We ran r2SCAN on a (10-10) slab of intermetallic Zr3PtPd2Al3 [P-62m, #189] (thickness t = 11.9 Å) and found that its work function is 3.62 eV. We ran HSEsol on a two-dimensional crystal of Mn2 S1 Se2 [R-3m, #166] (1L) (remark: doubtful: this k-mesh is coarse for a metal) and found that its work function is 5.90 eV. When a (10-10) slab of intermetallic Sr5Mg [P-62m, #189] (thickness t = 12.1 Å) is calculated with TM, the work function is 2.62 eV. When a (110) slab of intermetallic Zr5TaZn4 [P4/mmm, #123] (thickness t = 7.1 Å) is calculated with r²SCAN+D3(BJ), the work function is 4.12 eV. When a (100) thin film of SrPdAuAs2 (strontium palladium gold arsenide) (film thickness ~9 Å, plane indexed on the ordered lattice, Cd replacing the outermost Au atoms) is calculated with HSE06 (remark: doubtful), the work function is 3.78 eV. When a (100) slab of BaNi2SnSb (barium nickel tin antimonide) [P4/nmm, #129] (thickness t = 6.8 Å) is calculated with HSE06, the work function is 3.38 eV. When a (110) slab of ordered NbW0.5Mo0.5 [P4/mmm, #123] (thickness t = 4.5 Å) is calculated with r²SCAN+rVV10, the work function is 4.54 eV. We ran PBEsol on a (110) slab of Zr2AuB2 (zirconium gold boride) [Cmmm, #65] (thickness t = 6.1 Å) and found that its work function is 3.31 eV. We ran HSE06 on a (110) slab of intermetallic V4MnAl [P4/mmm, #123] (thickness t = 4.2 Å) and found that its work function is 4.58 eV. When the (100) surface of LaPdGa2Si [Imm2] (8.4 Å film) is calculated with PBEsol, the work function is 4.02 eV. When a (10-11) slab of intermetallic PdCu2Sn4 [R-3m, #166] (thickness t = 11.0 Å) is calculated with LDA, the work function is 4.34 eV. We ran r2SCAN on the (110) surface of MgScRhPt [F-43m] (8.9 Å film) and found that its work function is 4.16 eV. We ran r2SCAN on a (110) film of TaNbCrRu (about 11 Å thick, with V for the outermost Cr) (remark: doubtful) and found that its work function is 4.61 eV. When a (001) slab of intermetallic Nb3Ru [Cmcm, #63] (thickness t = 9.0 Å) is calculated with r2SCAN, the work function is 4.38 eV. We ran HISS on a (100) slab of intermetallic Mg4Ag3 [I4/mmm, #139] (thickness t = 6.6 Å) and found that its work function is 3.35 eV. When a (10-10) slab of HfNb2C3 (hafnium niobium carbide) [P-3m1, #164] (thickness t = 8.3 Å) is calculated with r2SCAN, the work function is 4.28 eV. We ran r2SCAN on a (100) slab of intermetallic CaAu4Cd2 [I4/mmm, #139] (thickness t = 7.1 Å) and found that its work function is 4.32 eV. We ran PBEsol on a (100) thin film of Rb2NaMnF6 (rubidium sodium manganese fluoride) (≈12 Å thick, F → Br substitution at the outermost F sites) and found that its work function is 4.80 eV. We ran r2SCAN on a (100) slab of intermetallic FePt4Ni3 [I4/mmm, #139] (thickness t = 3.8 Å) and found that its work function is 5.19 eV. When a two-dimensional crystal of Mo2 Re1 S4 Se2 [Cm, #8] (N = 2 layers) is calculated with r²SCAN+D3(BJ), the work function is 4.16 eV. When a (100) slab of Ca2 P1 Sb2 Sc2 [I4/mmm, #139] (thickness t = 9.7 Å) is calculated with PBEsol, the work function is 3.17 eV. When a (101) thin film of intermetallic V5W4Ru (approx. thickness: 9 Å, orientation: {510} (parent cubic basis), substitution: Nb for outermost V) is calculated with PBEsol, the work function is 3.89 eV. When a (110) slab of intermetallic ScNiSn [F-43m, #216] (thickness t = 8.6 Å) is calculated with mBEEF, the work function is 3.83 eV. We ran HSEsol on a (110) slab of intermetallic CuAuSn [F-43m, #216] (thickness t = 6.4 Å) (remark: doubtful) and found that its work function is 4.51 eV.